First-principles data

Crystal & Space group & System & Method & Result \\
\hline
zincblende BeS & F-43m & +1.5% biaxial strain in the (001) plane & PET-OMat-S (machine-learned potential) & energy relative to the unstrained structure 3.271 meV/atom; average in-plane normal stress (+ tensile, − compressive) 2.405 GPa \\
SnGe & P3m1 & +0.75% biaxial strain in the (11-20) plane & MACE-MPA-0+D3(BJ) (machine-learned potential) & energy relative to the unstrained structure 0.985 meV/atom; average in-plane normal stress (+ tensile, − compressive) 0.744 GPa \\
MgSnO3 & P2_1/m & -3% biaxial strain in the (001) plane & optB88-vdW & energy relative to the unstrained structure 11.82 meV/atom; average in-plane normal stress (+ tensile, − compressive) -4.430 GPa \\
TaNbSi2C4 & P3m1 & -3% biaxial strain in the (10-10) plane & r2SCAN meta-GGA & energy relative to the unstrained structure 32.22 meV/atom; average in-plane normal stress (+ tensile, − compressive) -14.52 GPa \\
Al4C2SSe & I-4 & +5.4% shear strain between [100] and [001] & TM & energy relative to the unstrained structure 13.39 meV/atom; σ_shear 5.085 GPa \\
Li2O & Pnma & +2.4% biaxial strain in the (001) plane & PET-OMAD-S (machine-learned potential) & energy relative to the unstrained structure 4.540 meV/atom; average in-plane normal stress (+ tensile, − compressive) 3.784 GPa \\
BeGeN2 & I-42d & -0.8% biaxial strain in the (100) plane & DFT-LDA & energy relative to the unstrained structure 1.336 meV/atom; average in-plane normal stress (+ tensile, − compressive) -2.953 GPa \\
alpha-Ti & P63/mmc & -2.4% biaxial strain in the (10-10) plane & GFN1-xTB (tight binding) & energy relative to the unstrained structure 15.06 meV/atom; average in-plane normal stress (+ tensile, − compressive) -6.118 GPa \\
Cu2ZnSiSSe3 & Cm & +1.6% biaxial strain in the (001) plane, other dimensions held & DFT-LDA & energy relative to the unstrained structure 5.469 meV/atom; average in-plane normal stress (+ tensile, − compressive) 2.702 GPa \\
wurtzite AlP & P63mc & +1% biaxial strain in the (0001) plane & GFN1-xTB (tight binding) & energy relative to the unstrained structure 2.032 meV/atom; average in-plane normal stress (+ tensile, − compressive) 1.448 GPa \\
Mg2SiO4 & Fd-3m & -1.5% uniaxial strain along [111] & PBEsol+D3(BJ) & energy relative to the unstrained structure 2.124 meV/atom; σ (uniaxial, tension positive) -4.821 GPa \\
Ga2Te3 & I41md & +1.5% biaxial strain in the (001) plane & r2SCAN meta-GGA & energy relative to the unstrained structure 2.926 meV/atom; average in-plane normal stress (+ tensile, − compressive) 0.851 GPa \\
GeSi5 & I-4m2 & -2.4% uniaxial strain along [001], other dimensions held & Tersoff (force field) & energy relative to the unstrained structure 5.290 meV/atom; σ (uniaxial, tension positive) -3.494 GPa \\
SnSi2 & P3m1 & +3.6% biaxial strain in the (0001) plane, other dimensions held & N12 & energy relative to the unstrained structure 31.71 meV/atom; average in-plane normal stress (+ tensile, − compressive) 5.485 GPa \\
YPb2SbO6 & C2/m & +3% shear strain between [001] and [010] & r2SCAN+SOC & energy relative to the unstrained structure 2.646 meV/atom; σ_shear 1.973 GPa \\
CoNiAgIr & Pmm2 & -1% uniaxial strain along [010] & SevenNet-l3i5 (machine-learned potential) & energy relative to the unstrained structure 0.959 meV/atom; σ (uniaxial, tension positive) -2.225 GPa \\